Simulation summary

LAK on r2SCAN geometries run on amorphous oxide with a metal composition of In:Ga:Zn = 3:1:2, O atom (bonded to 2 In and 1 Ga; 2.51 Å from the defect) at an O vacancy holding two H (charge 0; as two H on metals; the missing O was bonded to 4 In; nearest metals In at 2.1 Å, In at 2.2 Å, In at 2.5 Å, In at 2.5 Å and Ga at 3.6 Å) (remark: such values missed their lab check; a learned potential made the glass) finished: electric quadrupole coupling constant C_Q of the O-17 nucleus = 4.73 MHz
DFT-HSE06 run on monoclinic HfO2 in P21/c, vacancy of O next to interstitial H, on the O site with 3 Hf neighbours at a mean 2.08 Å, net spin 1 μB at charge 0 and 0 μB at charge -1, in a metastable form at charge -1 (remark: one charge is never the lowest (negative U); one vibration describes it poorly; such values missed their lab check) finished: SHR in charge state 0, from the geometry of charge state -1 = 37, effective phonon frequency ħΩ for charge state 0 in the 0/-1 configuration coordinate diagram = 42 meV, SHR in charge state -1, from the geometry of charge state 0 = 20, effective phonon frequency ħΩ for charge state -1 in the 0/-1 configuration coordinate diagram = 38 meV
DFT-HSE06 run on ordered Hf0.5Zr0.5O2 in Pc, complex of a H interstitial defect and Zr-site Al (H_i–Al_Zr), polar orthorhombic phase, Hf and Zr in alternate (001) planes, charge +1, spin 1/2, about C1 symmetry, nucleus: O with 1 Zr at 2.04 Å, 1 Hf at 2.11 Å and 1 O at 2.28 Å, with the most spin (remark: a lower, rearranged state exists) finished: smallest-magnitude principal value of the ¹⁷O hyperfine tensor = 52.5 MHz, ¹⁷O principal hyperfine coupling constant (middle by magnitude) = 54.1 MHz, ¹⁷O principal hyperfine coupling constant (largest in magnitude) = -240 MHz, core-polarization contribution to the ¹⁷O isotropic hyperfine coupling constant = 84.2 MHz
DFT-HSE06 run on an O vacancy with added N near the interface of amorphous Al2O3 on amorphous InGaZnO4, 2.4 Å into the amorphous InGaZnO4 from interface 1 (remark: one site in one model; the defect moves or rebonds away from this site; this method missed its lab check) finished: isotropic 14N hyperfine splitting constant of the atom bearing the most spin density, in the +4 charge state = 43.4 MHz
rev-vdW-DF2 run on Si-terminated NbSi2(10-12) slab with Sc substituted at one Si site 1.9 Å below the surface (remark: this method missed its lab check on pure metals) finished: substitution energy of Sc for Si relative to bulk Sc and bulk Si = 1.45 eV, energy change on moving the impurity to this site from an equivalent site 4.1 Å below the surface = 0.24 eV
ωB97X-D3(BJ) run on the gas-phase protolysis RhF6 + CH3C(O)OH → Rh(CH3C(O)O)F5 + HF finished: entropy of activation at 298 K and 1 bar, quartet pathway, referenced to the separated reactants = -121.2 J/(mol K), zero-point part of the activation enthalpy, quartet route, from infinitely separated reactants = -8.9 kJ/mol
r2SCAN ΔSCF run on amorphous oxide with a metal composition of In:Ga:Zn = 3:1:1, In atom (neighbours O at 2.10, 2.14, 2.17, 2.19, 2.35 and 2.43 Å; nearest metal Ga at 2.87 Å; 2.62 Å from the defect) at interstitial H (charge +1; as a hydroxyl; nearest metals Zn at 2.3 Å, In at 2.6 Å, In at 2.6 Å, In at 2.6 Å and In at 3.0 Å) (remark: not checked against measurements; a learned potential made the glass; the structure isn't a minimum in HSE06; includes a lasting rearrangement of the glass; without the cell's charged background, about 0.2 eV higher per unit of positive charge) finished: In 3d BE shift vs. mean In BE of the defect-free film = 0.68 eV
optB86b-vdW on r2SCAN geometries run on V2AlC (vanadium aluminum carbide) in P6_3/mmc, interstitial Cd (Cd_i) diffusion (remark: not checked against measurements) finished: in-plane migration barrier, (001) plane = 0.26 eV, upper-bound activation energy for migration in three dimensions = 7.78 eV, dissolution energy of Cd at the rate-limiting saddle point (reference: bulk cadmium) = 4.75 eV
r2SCAN molecular dynamics run on initially bare Ge(100), with buckled dimers (p(2×2)), then modified (added HBr: 0.8 per nm²), recoil ejection of GeBr from the surface, kick along the outward normal to the group GeBr as a whole, which has 3 Ge-Ge bonds to the surface and whose Ge lies 2.23 Å below the highest atom, 1.28 nm² cell at 0 K, one trajectory after a recoil of 7.327 eV finished: force pulling the GeBr fragment back toward the surface at 18.39 fs = 2.64 eV/Å, force pulling the GeBr fragment back toward the surface at 35.99 fs = 3.19 eV/Å, force pulling the GeBr fragment back toward the surface at 57.99 fs = 1.86 eV/Å, force pulling the GeBr fragment back toward the surface at 82.19 fs = 1.73 eV/Å, force pulling the GeBr fragment back toward the surface at 108.59 fs = 1.40 eV/Å, force pulling the GeBr fragment back toward the surface at 141.59 fs = 1.23 eV/Å
r2SCAN-D4/SMD//B3LYP-D4 run on H3O⁺-promoted acid hydrolysis of the Si–N bond at the SiF2-NH unit of the silicon nitride model ring SiF2NH(SiH2NH) in water, extra explicit waters: 3, etchant: 1 M, mechanism: associative, path: alternative to the lowest found (remark: this method missed its lab check; the vibrations don't confirm a saddle; ωB97M-V's Si-N barriers are far below those from measured etch rates) finished: activation free energy at 25 °C (largest rise from the reactants or any earlier minimum) = 40.1 kJ/mol
r2SCAN+rVV10 run on α-cristobalite SiO2(101) with 4.9 single silanols per nm², band of the antisymmetric deformation of CH3 bonded to Si (6 modes per cell) at the reacting site after the step Hf-O-H* + SiMe3(NMe2) → Hf-O-SiMe3* + HNMe2 (earlier: HfCl4 binds at O-H and loses Cl as HCl, then H2O replaces the grafted group's Cl with OH, releasing HCl (three times)), 1.6 nm² cell (remark: such values missed their lab check in r2SCAN+rVV10; the product may have lower forms) finished: intensity-weighted centroid of the harmonic frequencies = 1448 cm-1, harmonic wavenumber after deuteration (H → D) = 1044 cm-1
DFT-r2SCAN run on cubic diamond (Fd-3m) with 3.12% substitution of C by Si (dopant density 5.5×10²¹ cm⁻³), neutral dopants in a periodic supercell, undoped r2SCAN lattice parameters, without SOC (remark: the same calculation in HSE06 missed its lab check) finished: calculated change in the gap between the host-like VBM and CBM on doping = -0.291 eV